Simulation summary

rhombohedral potassium hexafluoroaurate (KAuF$_6$) (space group #166) by PET-MAD-S 1.6 (machine-learned potential) → min. optical phonon freq. at Γ (imag. as negative) -74.52 1/cm
trigonal NaInS$_2$ (space group #156) by AM05 → min. optical phonon freq. at Γ (imag. as negative) 92.92 1/cm
rhombohedral Sr$_2$AsPS$_6$ (space group #146) by rVV10 → min. optical phonon freq. at Γ (imag. as negative) 52.52 1/cm
cubic Co$_2$AlSi (space group #225), (110) plane strained biaxially by +1.6%, remaining dimensions unchanged by HSE06 hybrid DFT → min. optical phonon freq. at Γ (imag. as negative) 234.9 1/cm
orthorhombic PbPdPt$_2$O$_6$ (space group #65) by HSE06 hybrid DFT → min. optical phonon freq. at Γ (imag. as negative) 74.41 1/cm
tetragonal BaCo$_2$C$_2$ (space group #139) by GGA-PBEsol → min. optical phonon freq. at Γ (imag. as negative) 91.73 1/cm
rhombohedral Hf$_2$VMo$_2$ (space group #166), +2.4% [11$\bar{2}$0] uniaxial strain by r2SCAN meta-GGA → min. optical phonon freq. at Γ (imag. as negative) 119.6 1/cm
rhombohedral ordered GaP$_{0.2}$As$_{0.2}$Sb$_{0.6}$ (space group #160), in the In$_5$PAsSb$_3$ lattice by GGA-PBEsol → min. optical phonon freq. at Γ (imag. as negative) 34.48 1/cm